{"compound": "MgCd2Zn2O5", "space_group": "Cc", "method": "HSE06 hybrid DFT", "ρ [g/cc]": 5.629, "average distance from each atom to its closest neighbor [Å]": 2.017, "a-axis lattice constant [Å]": 5.868, "unit cell dimension b [Å]": 16.90, "lattice parameter c [Å]": 5.791, "angle between the a and c axes of the conventional cell [°]": 109.1}
{"compound": "Mn-Fe-Co-Pd compound MnFe4Co2Pd", "space_group": "P4_2/mmc", "method": "r2SCAN meta-GGA", "ρ [g/cc]": 8.389, "average distance from each atom to its closest neighbor [Å]": 2.502, "a-axis lattice constant [Å]": 5.880, "lattice parameter c [Å]": 5.755}
{"compound": "CdK2GeTe4", "space_group": "I-42m", "method": "HSE06 hybrid DFT", "ρ [g/cc]": 4.666, "average distance from each atom to its closest neighbor [Å]": 2.895, "a-axis lattice constant [Å]": 8.690, "lattice parameter c [Å]": 7.292, "average K-site bond length (10 nearest neighbors) [Å]": 3.707}
{"compound": "davemaoite (CaSiO3)", "space_group": "Pm-3m", "system": "-0.75% biaxial strain in the (001) plane", "method": "HSE06 hybrid DFT", "ρ [g/cc]": 4.275, "average distance from each atom to its closest neighbor [Å]": 1.923, "minimum first-shell distance around Ca [Å]": 2.505, "largest Ca–ligand distance in the first coordination shell [Å]": 2.523, "out-of-plane strain normal to (001) [%]": 0.675, "experiment": "unstrained CaSiO3 (perovskite, Pm-3m): density = 4.23 g/cm³ (298 K)"}
{"compound": "manganese iron cobalt phosphide Mn2FeCoP4", "space_group": "I-4", "method": "DFT (PBEsol)", "ρ [g/cc]": 4.728, "average distance from each atom to its closest neighbor [Å]": 2.136, "a-axis lattice constant [Å]": 5.045, "lattice parameter c [Å]": 9.618, "average P-site bond length (4 nearest neighbors) [Å]": 2.151}
{"compound": "Hf4Nb4Mo", "space_group": "I4/mmm", "method": "r2SCAN meta-GGA", "ρ [g/cc]": 11.23, "average distance from each atom to its closest neighbor [Å]": 2.808, "a-axis lattice constant [Å]": 10.22, "lattice parameter c [Å]": 3.347, "average Hf-site bond length (14 nearest neighbors) [Å]": 3.153}
{"compound": "lanthanum indium telluride La3InTe6", "space_group": "R3m", "method": "r2SCAN+D3(BJ)", "ρ [g/cc]": 5.739, "average distance from each atom to its closest neighbor [Å]": 3.108, "a-axis lattice constant [Å]": 4.543, "lattice parameter c [Å]": 63.00, "average La-site bond length (6 nearest neighbors) [Å]": 3.228}
{"compound": "Mg-Zr-Ir-Co compound MgZrIrCo", "space_group": "P4_2/mmc", "method": "r2SCAN meta-GGA", "ρ [g/cc]": 9.853, "average distance from each atom to its closest neighbor [Å]": 2.720}